First-principles data

formula  space group  case  method  remark  formation energy [eV]
orthorhombic TiMo3S8  Pmm2, no. 25  neutral V_S (site 1 of 4), 24-atom supercell, elemental reference states  HSE06+D3(BJ)  doubtful: it includes the strain energy of another functional's geometry  2.93